DFT results

hybrid DFT (HSE06) gives Rb3Sc(OH)6 in R-3c, no. 167 a calculated direct band gap of 5.49 eV and a calculated band gap including spin-orbit coupling of 5.48 eV.
hybrid DFT (HSE06) predicts that AgIn3Sn2S8 in R3m, no. 160 has a calculated direct band gap of 1.30 eV, a calculated band gap including spin-orbit coupling of 0.18 eV and a calculated lowest direct energy gap with spin–orbit effects of 1.25 eV.
hybrid DFT (HSE06) predicts that NaH5P2O6 in Cc, no. 9 has a calculated direct band gap of 8.10 eV and a calculated band gap including spin-orbit coupling of 8.10 eV.
hybrid DFT (HSE06) predicts that CsRbBr2 in P4/mmm has a calculated direct band gap of 5.66 eV, a calculated band gap including spin-orbit coupling of 5.47 eV and a calculated lowest direct energy gap with spin–orbit effects of 5.47 eV.
hybrid DFT (HSE06) predicts that YFe(AsO4)2 in I-4m2 has a calculated direct band gap of 3.52 eV.
r²SCAN+rVV10 gives needle-like strontium hafnium selenide in Pnma, no. 62 a calculated direct band gap of 0.51 eV and a calculated band gap including spin-orbit coupling of 0.46 eV.
hybrid DFT (HSE06) gives TlPSe2S in Immm, no. 71 a calculated direct band gap of 1.86 eV, a calculated band gap including spin-orbit coupling of 1.85 eV and a calculated lowest direct energy gap with spin–orbit effects of 1.85 eV.
hybrid DFT (HSE06) predicts that Rb2TlGa3F12 in R-3m, no. 166 has a calculated direct band gap of 6.12 eV, a calculated band gap including spin-orbit coupling of 5.92 eV and a calculated lowest direct energy gap with spin–orbit effects of 6.03 eV.